First-principles data

HSE06 ΔSCF on r2SCAN+rVV10 geometries predicts that a C atom (in C8H18HfO2; bonded to O and 3 C; one of 2 alike) of the adsorbed product of the step O-H* + O-Hf(OtBu)3* → (O)2Hf(OtBu)2* + tBuOH (earlier: Hf(OtBu)4 binds at O-H and loses OtBu as tBuOH) on hydroxylated monoclinic HfO2(-111), with 2.3 terminal OH and 2.3 bridging OH per nm² (coverage 0.76 per nm²) (remark: not checked against measurements; the product may have lower forms) has a core-level C 1s binding-energy shift (relative to C bonded to O and 3 C in gaseous Hf(OtBu)4) of -0.40 eV.